Relaxed structures from a DFT study of these cases:
- interstitial O in TaSi2 (P6222)
- a neutral Si vacancy in TaSi2 (P6222)
- O trapped at a vacancy of Si in TaSi2 (P6222)
- a neutral Ta vacancy in TaSi2 (P6222)
- O trapped at a vacancy of Ta in TaSi2 (P6222)
- O migration by the interstitial mechanism in TaSi2 (P6222)

They can include metastable forms, forms that only their symmetry keeps from distorting, and reference structures, such as a clean host or a free molecule. Many lattices were held, and may come from another functional. Learned potentials proposed many of the starting structures, and made any amorphous part.

A supercell (1 O, 107 Si and 54 Ta atoms), relaxed in r2SCAN:
162
Lattice="0 0 13.1182 14.3445 0 0 -7.1723 12.4227 0" pbc="T T T"
O 1.156 1.949 0.81
Si 5.871 0.649 1.097
Si 10.722 0.652 1.093
Ta -1.138 2.062 1.113
Ta 3.522 2.057 1.116
Ta 8.371 2.068 1.1
Si 6.043 3.489 1.098
Si 10.858 3.485 1.097
Si -1.218 4.782 1.089
Si 3.545 4.788 1.09
Si 8.312 4.789 1.094
Ta -3.577 6.206 1.095
Ta 1.202 6.239 1.083
Ta 5.983 6.211 1.093
Si -1.137 7.631 1.093
Si 3.653 7.636 1.094
Si 8.437 7.633 1.087
Si -3.644 8.945 1.095
Si 1.128 8.947 1.093
Si 5.927 8.948 1.093
Ta 8.375 10.317 1.088
Ta -1.212 10.355 1.09
Ta 3.601 10.361 1.09
Si -3.673 11.792 1.079
Si 1.258 11.77 1.09
Si 6.124 11.794 1.084
Si 1.337 3.6 1.221
Si 7.195 11.146 3.234
Ta 7.168 0.004 3.273
Si 0.005 1.276 3.32
Si 4.777 1.302 3.279
Si 9.571 1.306 3.277
Si 2.4 2.792 3.338
Si 7.169 2.828 3.278
Si 11.968 2.815 3.282
Ta 4.787 4.146 3.286
Ta 9.572 4.132 3.276
Ta -0.003 4.15 3.314
Si -2.386 5.447 3.282
Si 2.389 5.465 3.283
Si 7.175 5.451 3.282
Si -0.002 6.976 3.284
Si 4.785 6.97 3.279
Si 9.562 6.968 3.277
Ta -2.391 8.274 3.28
Ta 2.387 8.278 3.279
Ta 7.171 8.279 3.28
Si -4.785 9.581 3.283
Si -0.009 9.595 3.277
Si 4.785 9.592 3.273
Si -2.413 11.127 3.258
Si 2.388 11.112 3.279
Ta -4.779 12.413 3.336
Ta 4.775 12.402 3.283
Si 3.64 0.654 5.473
Si 8.422 0.655 5.464
Si 13.205 0.658 5.456
Ta 1.186 2.076 5.506
Ta 5.977 2.071 5.466
Ta 10.754 2.067 5.469
Si -1.259 3.483 5.478
Si 3.53 3.493 5.474
Si 8.31 3.481 5.465
Si 1.263 4.801 5.48
Si 6.04 4.796 5.47
Si 10.817 4.794 5.466
Ta -1.199 6.213 5.471
Ta 3.589 6.213 5.466
Ta 8.372 6.207 5.467
Si -3.649 7.623 5.465
Si 1.132 7.633 5.466
Si 5.92 7.624 5.467
Si -1.142 8.94 5.465
Si 3.644 8.939 5.461
Si 8.423 8.935 5.464
Ta -3.592 10.36 5.459
Ta 1.186 10.355 5.464
Ta 5.975 10.351 5.454
Si -6.048 11.766 5.476
Si -1.262 11.763 5.459
Si 3.521 11.763 5.465
Si 1.123 0.634 7.649
Ta 3.591 2.07 7.645
Ta 13.137 2.066 7.641
Ta 1.198 6.22 7.649
Si 3.648 7.628 7.65
Si 5.916 8.939 7.645
Si -3.529 11.767 7.65
Si 10.697 0.65 7.654
Si 5.915 0.654 7.651
Ta 8.366 2.069 7.653
Si 1.258 3.498 7.652
Si 6.038 3.484 7.654
Si 10.819 3.483 7.655
Si -1.255 4.793 7.652
Si 3.53 4.802 7.654
Si 8.307 4.792 7.653
Ta -3.582 6.21 7.653
Ta 5.979 6.211 7.653
Si -1.136 7.628 7.652
Si 8.431 7.624 7.65
Si -3.65 8.94 7.653
Si 1.13 8.941 7.651
Ta 8.361 10.341 7.652
Ta -1.198 10.352 7.653
Ta 3.582 10.352 7.651
Si 1.253 11.768 7.652
Si 6.03 11.754 7.652
Ta 2.383 0.014 9.829
Ta 7.167 0 9.841
Si -0.018 1.289 9.796
Si 4.778 1.307 9.841
Si 9.564 1.305 9.841
Si 2.401 2.842 9.802
Si 7.169 2.831 9.842
Si 11.954 2.823 9.842
Ta 0.005 4.123 9.833
Ta 4.782 4.147 9.84
Ta 9.566 4.138 9.842
Si -2.387 5.444 9.842
Si 2.386 5.45 9.837
Si 7.175 5.447 9.84
Si -0.003 6.967 9.838
Si 4.779 6.964 9.84
Si 9.563 6.969 9.84
Ta -2.393 8.277 9.837
Ta 2.387 8.274 9.835
Ta 7.169 8.275 9.835
Si -4.785 9.592 9.838
Si -0.001 9.588 9.836
Si 4.776 9.586 9.832
Si -2.395 11.117 9.836
Si 2.384 11.11 9.839
Ta 4.777 12.408 9.84
Si 7.188 11.105 9.864
Ta 1.185 2.056 11.893
Si 3.629 0.636 12.021
Si 13.23 0.621 12.037
Si 8.418 0.661 12.028
Ta 5.976 2.067 12.033
Ta 10.758 2.069 12.033
Si -1.239 3.475 12.02
Si 3.522 3.479 12.023
Si 8.316 3.475 12.028
Si 1.256 4.771 12.039
Si 6.038 4.791 12.027
Si 10.822 4.793 12.028
Ta -1.193 6.211 12.032
Ta 3.579 6.208 12.029
Ta 8.369 6.204 12.026
Si -3.647 7.622 12.027
Si 1.132 7.633 12.015
Si 5.917 7.623 12.027
Si -1.14 8.937 12.022
Si 3.642 8.935 12.021
Si 8.428 8.943 12.013
Ta -3.574 10.336 12.017
Ta 5.952 10.334 12.012
Ta 1.185 10.356 12.023
Si -1.264 11.766 12.027
Si 3.522 11.768 12.024
Si -6.051 11.786 12.077

A supercell (1 O, 108 Si and 53 Ta atoms), relaxed in r2SCAN:
162
Lattice="0 0 13.1182 14.3445 0 0 -7.1723 12.4227 0" pbc="T T T"
Ta 3.59 2.132 1.002
Si -3.691 11.782 1.046
Si 5.89 0.646 1.095
Si 10.708 0.655 1.092
Ta -1.162 2.07 1.105
Ta 8.372 2.067 1.093
Si 1.259 3.494 1.082
Si 6.039 3.495 1.078
Si 10.838 3.475 1.1
Si -1.253 4.8 1.09
Si 3.519 4.818 1.088
Si 8.313 4.797 1.096
Ta 1.187 6.231 1.09
Ta 5.981 6.216 1.093
Ta 10.76 6.204 1.097
Si -1.143 7.635 1.095
Si 3.646 7.637 1.09
Si 8.428 7.624 1.098
Si -3.657 8.944 1.106
Si 5.926 8.943 1.094
Si 1.111 8.954 1.098
Ta 8.374 10.339 1.069
Ta -1.258 10.384 1.146
Ta 3.59 10.358 1.09
Si 1.261 11.77 1.093
Si 6.055 11.768 1.089
Si 1.308 0.649 1.179
Si 4.891 1.455 3.181
Ta 11.987 0 3.282
Si 0.083 1.264 3.293
Si 9.57 1.307 3.284
Si 2.369 2.842 3.256
Si 7.198 2.848 3.286
Si 11.979 2.815 3.288
Ta 9.569 4.139 3.279
Ta 0.001 4.151 3.272
Ta 4.771 4.158 3.271
Si -2.384 5.449 3.283
Si 2.39 5.443 3.274
Si 7.173 5.451 3.278
Si 0.001 6.977 3.283
Si 4.785 6.981 3.276
Si 9.558 6.983 3.284
Ta -2.397 8.247 3.285
Ta 2.39 8.291 3.278
Ta 7.174 8.279 3.287
Si -4.772 9.611 3.295
Si -0.013 9.596 3.288
Si 4.805 9.608 3.271
Si 2.399 11.115 3.279
Si 7.254 11.157 3.266
Ta 0.008 12.416 3.276
Si -2.458 11.127 3.358
O 3.709 0.205 3.517
Si 3.467 0.556 5.34
Si -5.878 11.772 5.402
Si 8.424 0.655 5.466
Si 13.226 0.658 5.47
Ta 1.205 2.079 5.488
Ta 5.954 2.065 5.452
Ta 10.764 2.065 5.469
Si -1.243 3.477 5.462
Si 3.524 3.462 5.451
Si 8.302 3.477 5.468
Si 1.261 4.798 5.46
Si 6.025 4.791 5.462
Si 10.82 4.787 5.468
Ta -1.188 6.207 5.465
Ta 3.589 6.22 5.462
Ta 8.358 6.195 5.468
Si -3.65 7.596 5.468
Si 1.143 7.628 5.463
Si 5.923 7.623 5.464
Si -1.144 8.935 5.47
Si 3.661 8.947 5.46
Si 8.435 8.936 5.464
Ta 1.196 10.356 5.464
Ta 6.011 10.354 5.45
Si -1.288 11.783 5.463
Si 3.538 11.768 5.468
Ta -3.577 10.274 5.556
Si 1.141 0.635 7.64
Si 5.899 0.656 7.644
Si 6.039 3.475 7.646
Si 3.525 4.794 7.637
Ta 1.194 6.217 7.649
Ta 5.978 6.21 7.649
Si 3.649 7.63 7.649
Si 1.133 8.939 7.65
Si 5.922 8.943 7.647
Si 6.056 11.764 7.648
Si 10.699 0.651 7.653
Ta -1.19 2.068 7.655
Ta 3.592 2.062 7.65
Ta 8.367 2.065 7.655
Si 1.264 3.483 7.655
Si 10.825 3.478 7.653
Si -1.254 4.793 7.653
Si 8.303 4.789 7.654
Ta 10.756 6.194 7.66
Si -1.134 7.623 7.657
Si 8.424 7.616 7.65
Si -3.655 8.907 7.679
Ta 8.365 10.345 7.655
Ta -1.196 10.35 7.652
Ta 3.593 10.352 7.65
Si -3.523 11.781 7.657
Si 1.258 11.768 7.65
Ta 11.958 0 9.84
Si 0.012 1.305 9.833
Si 4.782 1.31 9.834
Si 9.567 1.308 9.84
Si 2.392 2.821 9.832
Si 7.172 2.826 9.839
Si 11.961 2.827 9.843
Ta 0.002 4.139 9.837
Ta 4.781 4.141 9.826
Ta 9.563 4.137 9.84
Si -2.385 5.444 9.843
Si 2.392 5.448 9.831
Si 7.173 5.447 9.838
Si -0.001 6.975 9.839
Si 4.784 6.976 9.835
Si 9.562 6.971 9.843
Ta -2.388 8.276 9.848
Ta 2.392 8.285 9.84
Ta 7.171 8.28 9.84
Si -4.785 9.591 9.837
Si -0.002 9.595 9.842
Si 4.785 9.594 9.835
Si -2.397 11.115 9.826
Si 2.39 11.112 9.838
Si 7.181 11.115 9.844
Ta -4.785 12.418 9.841
Ta 0.001 12.42 9.838
Si 3.65 0.648 12.001
Si 8.427 0.656 12.026
Si 13.227 0.66 12.028
Ta 1.194 2.071 12.02
Ta 5.974 2.068 12.025
Ta 10.766 2.07 12.027
Si -1.246 3.481 12.028
Si 3.517 3.508 12.001
Si 8.306 3.483 12.026
Si 1.251 4.809 12.022
Si 6.031 4.801 12.017
Si 10.82 4.793 12.028
Ta -1.197 6.218 12.027
Ta 3.582 6.227 12.015
Ta 8.366 6.206 12.027
Si -3.647 7.62 12.033
Si 1.132 7.637 12.023
Si 5.917 7.627 12.023
Si 3.647 8.947 12.024
Si 8.431 8.936 12.019
Si -1.15 8.96 12.042
Ta -3.583 10.343 12.004
Ta 1.188 10.36 12.028
Ta 5.981 10.354 12.021
Si -6.041 11.786 12.034
Si -1.269 11.758 12.027
Si 3.528 11.769 12.023

A supercell (1 O, 108 Si and 53 Ta atoms), relaxed in r2SCAN:
162
Lattice="0 0 13.1182 14.3445 0 0 -7.1723 12.4227 0" pbc="T T T"
Ta 3.66 2.174 1.033
Si 5.993 0.711 1.09
Si 10.706 0.651 1.09
Ta -1.159 2.067 1.114
Ta 8.392 2.079 1.088
Si 1.286 3.523 1.089
Si 6.052 3.505 1.083
Si 10.847 3.482 1.096
Si -1.243 4.8 1.09
Si 3.536 4.83 1.092
Si 8.316 4.796 1.088
Ta -3.582 6.209 1.095
Ta 1.193 6.232 1.09
Ta 5.975 6.213 1.097
Si -1.145 7.63 1.095
Si 3.635 7.63 1.091
Si 8.414 7.595 1.089
Si 5.892 8.933 1.1
Si -3.665 8.964 1.11
Si 1.12 8.951 1.095
Ta 8.301 10.259 1.081
Ta -1.243 10.373 1.116
Ta 3.575 10.354 1.096
Si 1.261 11.777 1.094
Si 6.074 11.791 1.105
Si -3.381 11.91 1.059
Si 1.309 0.791 1.25
O -4.891 11.894 1.855
Si 4.729 1.25 3.242
Si 2.379 2.769 3.25
Ta 7.171 0.009 3.291
Ta 11.956 0.005 3.284
Si 0.055 1.231 3.326
Si 9.565 1.306 3.284
Si 7.162 2.82 3.273
Si 11.974 2.815 3.291
Ta 0.002 4.146 3.274
Ta 4.777 4.139 3.277
Ta 9.565 4.131 3.276
Si -2.382 5.441 3.278
Si 2.392 5.429 3.276
Si 7.17 5.44 3.276
Si 0 6.968 3.279
Si 4.774 6.971 3.278
Si 9.553 6.957 3.281
Ta -2.392 8.248 3.28
Ta 2.384 8.288 3.278
Ta 7.163 8.268 3.282
Si -4.799 9.488 3.322
Si -0.022 9.603 3.289
Si 4.785 9.606 3.282
Si -2.387 11.149 3.345
Si 2.386 11.118 3.284
Si 7.153 11.125 3.298
Si 3.497 0.627 5.36
Ta 5.951 2.062 5.445
Si 3.514 3.47 5.445
Si -5.902 11.779 5.358
Si 13.201 0.648 5.488
Si 8.426 0.654 5.474
Ta 1.19 2.083 5.491
Ta 10.759 2.068 5.471
Si -1.245 3.478 5.465
Si 8.295 3.474 5.459
Si 1.257 4.798 5.458
Si 6.026 4.792 5.461
Si 10.813 4.789 5.466
Ta -1.199 6.212 5.462
Ta 3.584 6.215 5.462
Ta 8.359 6.197 5.469
Si -3.655 7.614 5.464
Si 1.135 7.628 5.465
Si 5.914 7.619 5.467
Si -1.149 8.941 5.466
Si 3.648 8.941 5.465
Si 8.406 8.927 5.479
Ta -3.596 10.334 5.48
Ta 5.981 10.346 5.474
Ta 1.196 10.353 5.469
Si -1.246 11.765 5.482
Si 3.531 11.765 5.476
Si 1.135 0.628 7.636
Si 5.897 0.658 7.644
Ta 3.589 2.066 7.634
Si 6.032 3.475 7.637
Si 3.521 4.79 7.637
Si 8.304 4.788 7.65
Ta 1.19 6.215 7.649
Ta 8.357 10.351 7.647
Si -3.531 11.784 7.631
Si 10.699 0.653 7.656
Ta -1.19 2.069 7.66
Ta 8.364 2.068 7.65
Si 1.26 3.484 7.654
Si 10.825 3.483 7.651
Si -1.253 4.796 7.652
Ta -3.583 6.205 7.653
Ta 5.973 6.205 7.651
Si -1.139 7.625 7.653
Si 3.642 7.626 7.65
Si 8.43 7.619 7.651
Si -3.654 8.938 7.656
Si 1.127 8.937 7.652
Si 5.911 8.936 7.656
Ta -1.201 10.351 7.657
Ta 3.589 10.351 7.657
Si 1.26 11.767 7.654
Si 6.056 11.763 7.66
Ta 2.394 0.001 9.842
Ta 7.175 0.006 9.832
Ta 11.959 0.004 9.842
Si 0.019 1.307 9.838
Si 4.775 1.315 9.831
Si 9.569 1.315 9.84
Si 2.391 2.824 9.834
Si 7.174 2.838 9.829
Si 11.96 2.833 9.845
Ta 0.003 4.143 9.835
Ta 4.784 4.146 9.825
Ta 9.567 4.143 9.837
Si 2.391 5.449 9.83
Si -2.385 5.451 9.84
Si 7.176 5.452 9.832
Si -0.005 6.978 9.838
Si 4.781 6.977 9.835
Si 9.567 6.975 9.837
Ta -2.393 8.287 9.84
Ta 2.389 8.288 9.84
Ta 7.17 8.276 9.835
Si -4.786 9.603 9.832
Si -0.004 9.594 9.843
Si 4.787 9.597 9.844
Si -2.402 11.124 9.828
Si 2.392 11.117 9.843
Si 7.185 11.115 9.858
Si 3.632 0.683 12.015
Si 8.438 0.659 12.02
Si 13.229 0.657 12.032
Ta 1.203 2.066 12.042
Ta 5.987 2.079 12.007
Ta 10.774 2.069 12.027
Si -1.236 3.477 12.029
Si 3.528 3.521 11.995
Si 8.312 3.486 12.02
Si 1.25 4.809 12.022
Si 6.039 4.808 12.014
Si 10.824 4.794 12.026
Ta -1.198 6.218 12.026
Ta 3.581 6.229 12.013
Ta 8.377 6.2 12.014
Si -3.644 7.632 12.03
Si 1.128 7.637 12.022
Si 5.916 7.622 12.021
Si 3.646 8.943 12.025
Si 8.427 8.923 12.01
Si -1.152 8.956 12.035
Ta 5.989 10.344 12.04
Ta -3.586 10.364 12.021
Ta 1.184 10.362 12.027
Si -1.256 11.773 12.016
Si 3.535 11.767 12.03
Si -6.018 11.774 12.058
